Simulation summary

AuTe2Cl (Cmcm, no. 63), at 1 GPa by GGA-PBE (remark: doubtful) => density of states N(E) averaged over approximately E_F ± 0.2 eV 0.096 states/eV per atom